First-principles data

Within r²SCAN, TaGa (101) (P4/mmm) (remark: on (101), C nearest to Ga, O to Ga and Ta) is found to have an energy of CO2's fragments side by side in r2SCAN of -0.78 eV. The (11-21) surface of NiPdSi (P-62m) was studied in r²SCAN (remark: on the NiSi side of (11−21), C next to Ni, O to Ni and Si), where its energy of CO2's fragments side by side in r2SCAN equals -1.53 eV.